| Crystal | Symmetry | Case | Theory | Remark | Result |
|---|---|---|---|---|---|
| orthorhombic ScGaAlP3 | C222 | - | r²SCAN | doubtful | hole effective mass (harmonic mean over directions) 0.729 m_0 |
| trigonal Pu2O2S | P-3m1 | N-on-S substitution, sublattice concentration 1/6 | PBEsol+SOC | doubtful: the moment doesn't fit the electron count, so bands are partly filled on this k-mesh | total spin magnetic moment of the cell 54.64 μB; maximum local spin moment 4.526 μB; maximum absolute m_orb over all atomic sites 2.088 μB |
| tetragonal CaZn4Al2 | I4/mmm | (101) facet, t_film = 4.1 Å | r2SCAN+D3(BJ)-ATM | - | calculated bandgap 0.0 eV |
| Ca4In2Ga2PN3 | I4mm | - | MACE-MPA-0 (machine-learned potential) | - | volume 19 Å³/atom |
| monoclinic TlNi3O6 | C2/m | (010) facet, t_film = 12.7 Å | GGA-PBEsol | doubtful | surface energy σ 1.1 J/m2 |
| CoNi3Cu4 | P4mm | neutral Cu-on-Co antisite, 32-atom cell, from the pure elements | MACE-MPA-0 (machine-learned potential) | - | E_f -0.2 eV |
| trigonal CsRbPtC2 | P3m1 | (11-20) facet, t_film = 11.0 Å | MS2 | doubtful: it includes the strain energy of another functional's geometry | surface energy σ 0.3 J/m2 |
| trigonal Zr2TiS6 | P-3m1 | P-on-S substitution (site 2 of 3), sublattice concentration 1/24 | r2SCAN+D3(BJ) | doubtful | total spin magnetic moment of the cell 0.335 μB; maximum local spin moment 0.085 μB |